DFT results

Zn$_5$MgSTe$_4$Se (Pm); hybrid DFT (HSE06); excess enthalpy over a mechanical mixture of Pm MgZn$_5$SSe$_5$ and Pm MgZn$_5$STe$_5$ 16.18 meV/atom